Q: What does r2SCAN meta-GGA give for Ni1 Pt1 Si2(010) surface (Pmc2$_{1}$, #26) (5.7 Å film)?
A: The surface energy per unit area is 2.15 J m⁻².

Task: estimate the r2SCAN meta-GGA result for hexagonal gadolinium oxide(0001) surface (P$\bar{3}$m1, #164) (5.8 Å film) (remark: doubtful: it includes the strain energy of another functional's geometry).
Answer: surface energy per unit area 0.88 J m⁻²

Q: What does optB88-vdW give for Ag1 In1(11$\bar{2}$0) surface (P3m1, #156) (6.5 Å film) (remark: doubtful: it includes the strain energy of another functional's geometry)?
A: The surface energy per unit area is 0.57 J m⁻².

Task: estimate the PET-OMAD-S (machine-learned potential) result for the (100) surface of Ga2AlSb3 (Imm2) (6.5 Å film).
Answer: surface energy per unit area 0.55 J m⁻²

Q: What does PET-MAD-S 1.6+D3(BJ) (machine-learned potential) give for the (11-20) surface of In2AlAsSb2 (P3m1) (4.5 Å film)?
A: The surface energy per unit area is 0.56 J m⁻².

Task: estimate the MACE-MPA-0 (machine-learned potential) result for Hg1 K1 Sb1(11$\bar{2}$0) surface (P6$_{3}$/mmc, #194) (7.2 Å film).
Answer: surface energy per unit area 0.32 J m⁻²

Task: estimate the PET-OMat-S (machine-learned potential) result for B2 nickel monoaluminide(110) surface (8.2 Å film).
Answer: surface energy per unit area 1.55 J m⁻²

Q: What does DFT (PBEsol) give for the (010) surface of CsRbSiBrI5 (Imm2) (4.0 Å film)?
A: The surface energy per unit area is 0.10 J m⁻².

Task: estimate the DFT (PBE) result for the (010) surface of TiAl (C2/m) (13.2 Å film) (remark: doubtful: it includes the strain energy of another functional's geometry).
Answer: surface energy per unit area 1.84 J m⁻²

Q: What does DFT (PBEsol) give for the (100) surface of LiInO2 (I41/amd) (4.3 Å film)?
A: The surface energy per unit area is 0.79 J m⁻².

Q: What does DFT-LDA give for Ge1 Si1 W1(010) surface (Cmmm, #65) (11.9 Å film)?
A: The surface energy per unit area is 2.17 J m⁻².

Q: What does optB88-vdW give for TiSi2-type titanium digermanide(001) surface (13.1 Å film) (remark: doubtful: it includes the strain energy of another functional's geometry)?
A: The surface energy per unit area is 1.54 J m⁻².

Q: What does MACE-MPA-0+D3(BJ) (machine-learned potential) give for the (110) surface of ZrSiO4 (I41/amd) (9.4 Å film)?
A: The surface energy per unit area is 1.45 J m⁻².

Q: What does DFT (PBE) give for zirconium titanate(001) surface (C2/m, #12) (14.5 Å film) (remark: doubtful: it includes the strain energy of another functional's geometry)?
A: The surface energy per unit area is 0.73 J m⁻².

Q: What does PET-MAD-S 1.6 (machine-learned potential) give for the (001) surface of beta-ZnP2 (P21/c) (11.2 Å film)?
A: The surface energy per unit area is 0.85 J m⁻².

Q: What does PET-OMat-S (machine-learned potential) give for Au1 Cu1 In2(10$\bar{1}$0) surface (P$\bar{3}$m1, #164) (7.3 Å film)?
A: The surface energy per unit area is 0.55 J m⁻².

Task: estimate the PET-OMAD-S (machine-learned potential) result for the (010) surface of TiTaAl4 (Amm2) (3.9 Å film).
Answer: surface energy per unit area 1.94 J m⁻²

Experiment gives TaC (phase not stated) a mean surface energy of 1.29 J/m² (1373 K).
Task: estimate the PET-OMAD-S (machine-learned potential) result for rock-salt tantalum carbide(110) surface (11.0 Å film).
Answer: surface energy per unit area 3.46 J m⁻²

Task: estimate the WC result for gamma-TiCu(001) surface (11.7 Å film) (remark: doubtful: it includes the strain energy of another functional's geometry).
Answer: surface energy per unit area 2.71 J m⁻²

Q: What does DFT (PBEsol) give for Ge2 Ta1 Ti1(010) surface (Amm2, #38) (6.0 Å film)?
A: The surface energy per unit area is 1.84 J m⁻².

Q: What does DFT (PBEsol) give for beta-tin-type indium antimonide(100) surface (11.6 Å film)?
A: The surface energy per unit area is 0.46 J m⁻².

Task: estimate the PET-MAD-S 1.6 (machine-learned potential) result for the (010) surface of HfTi3N2 (Amm2) (10.4 Å film).
Answer: surface energy per unit area 2.33 J m⁻²

Task: estimate the PET-OMat-S (machine-learned potential) result for As1 Ca1 Fe2 P1(100) surface (I4mm, #107) (7.8 Å film).
Answer: surface energy per unit area 1.42 J m⁻²

Q: What does DFT (PBE) give for Cd1 Mg1 Te2(11$\bar{2}$0) surface (R3m, #160) (4.6 Å film)?
A: The surface energy per unit area is 0.21 J m⁻².